Computed values

At the transition-state theory on ωB97M-V//r2SCAN+rVV10 level, the reaction O-H* + HfCp(OMe)3 → O-Hf(C5H5)(OMe)2* + MeOH (HfCp(OMe)3 = (cyclopentadienyl)trimethoxohafnium) at a full inhibitor layer of (dimethylamino)trimethylsilane (bound by SiMe3(NMe2) + H* → SiC3H9* + C2H7N; 2.8 per nm²), less one molecule per cell, on a-SiO2 with an OH site density of 4.1 sites/nm² (supercell area 1.45 nm², p_gas = 10 Pa) (remark: not checked against measurements; one patch of a glass that a learned potential made; the slab has a lower form; with estimated vibrations) shows a log10 of the net rate per site in s⁻¹, ignoring competing reactions (150 °C) of 3.4, a log10 of the net rate per site in s⁻¹, ignoring competing reactions (250 °C) of 1.8 and a log10 of the net rate per site in s⁻¹, ignoring competing reactions (350 °C) of 0.7. According to transition-state theory on optB88-vdW//r2SCAN+rVV10, the reaction Ru(acac)2(CO)2 → Ru(acac)(CO)2* + acac* (Ru(acac)2(CO)2 = bis(acetylacetonato)dicarbonylruthenium) on clean Ru(0001) (supercell area 1.57 nm², p_gas = 10 Pa) (remark: r2SCAN+rVV10 missed its lab check on sticking probabilities; a higher saddle may lie on the way; crowded by its periodic images; the adsorbed molecule has a nearly broken bond; the product can fall back, so it assumes a further step that takes 1 s; with estimated vibrations) has a log10 of the net rate per site in s⁻¹, ignoring competing reactions (150 °C) of 3.5, a log10 of the net rate per site in s⁻¹, ignoring competing reactions (250 °C) of 3.1, a log10 of the net rate per site in s⁻¹, ignoring competing reactions (350 °C) of 2.9 and a log10 of the net rate per site in s⁻¹, ignoring competing reactions (450 °C) of 2.7. At the transition-state theory on r2SCAN+rVV10 level, the reaction Mo(CO)6 → Mo(CO)5* + CO at a full inhibitor layer of aniline (bound by aniline + OH* → C6H6N* + H2O; 4.5 per nm²), less one molecule per cell, on a-Al2O3 with an OH site density of 7.2 sites/nm² (supercell area 1.11 nm², p_gas = 10 Pa) (remark: not checked against measurements; no saddle was found; one patch of a glass that a learned potential made; the products lie above the transition state; the slab has a lower form; with estimated vibrations) shows a log10 of the net rate per site in s⁻¹, ignoring competing reactions (150 °C) of -23.1, a log10 of the net rate per site in s⁻¹, ignoring competing reactions (250 °C) of -18.7 and a log10 of the net rate per site in s⁻¹, ignoring competing reactions (350 °C) of -15.6. At the transition-state theory on rev-vdW-DF2//r2SCAN+rVV10 level, the reaction O-[C3H9Si]* + HfCl4 → O-HfCl3* + [C3H9Si]Cl at a full inhibitor layer of (dimethylamino)trimethylsilane (bound by SiMe3(NMe2) + H* → SiC3H9* + C2H7N; 2.5 per nm²) on a-HfO2 with an OH site density of 6.7 sites/nm² (supercell area 1.19 nm², p_gas = 10 Pa) (remark: not checked against measurements; one patch of a glass that a learned potential made; with estimated vibrations) shows a log10 of the net rate per site in s⁻¹, ignoring competing reactions (150 °C) of -4.6, a log10 of the net rate per site in s⁻¹, ignoring competing reactions (250 °C) of -4.0 and a log10 of the net rate per site in s⁻¹, ignoring competing reactions (350 °C) of -3.6.